Zn3Al2SnO8 [Cm] was studied in AM05, where its calculated band-gap energy equals 1.88 eV. In the lab, unstrained Se (hexagonal, P3121) shows a band gap of 1.74 eV (300 K, direct). selenium [#152] (-2.25% biaxial strain in the (0001) plane) was studied in revPBE+D3(BJ) (remark: doubtful: the gap is so narrow that the bands may be crossed or inverted), where its calculated band-gap energy equals 0.05 eV. GeO8Si2W [#156] was studied in DFT-LDA, where its calculated band-gap energy equals 2.50 eV. Within r²SCANh, PbBe4SSe4 [Imm2] (on the lattice of CdBe4SSe4) is found to have a calculated band-gap energy of 1.07 eV.